Computed values

## In<sub>4</sub>La<sub>3</sub>Zn<sub>4</sub> (Immm)
r²SCAN results
magnetic moment: 0.05 μB/atom

## CeMnO<sub>6</sub>Sr<sub>2</sub> (P2<sub>1</sub>/c)
r2SCAN+U results
magnetic moment: 0.00 μB/atom

## Co<sub>2</sub>PtSc<sub>4</sub>Zn (R-3m)
r²SCAN results
magnetic moment: 0.00 μB/atom

## Ca<sub>2</sub>HfO<sub>6</sub>Ru (P2<sub>1</sub>/c)
r²SCAN results
magnetic moment: 0.20 μB/atom

## CsF<sub>8</sub>Os (P4/nmm)
r²SCAN results
magnetic moment: 0.00 μB/atom

## AgO<sub>6</sub>PuRu (C2/c)
r²SCAN results
magnetic moment: 0.00 μB/atom

## CrGaNi<sub>14</sub> (P4/mmm)
r²SCAN results
magnetic moment: 0.33 μB/atom

## Ti3Cu3N (Fd-3m)
r²SCAN results
magnetic moment: 0.09 μB/atom

## SrCeNi2P2 (P-3m1)
r²SCAN results
magnetic moment: 0.09 μB/atom

## Ca2CoAlO5 (P1)
r2SCAN+U results
magnetic moment: 0.33 μB/atom

## zircon-type O<sub>4</sub>PaSi
r²SCAN results
magnetic moment: 0.00 μB/atom

## Ba<sub>4</sub>O<sub>10</sub>Tc<sub>3</sub> (I4/mmm)
r²SCAN results
magnetic moment: 0.00 μB/atom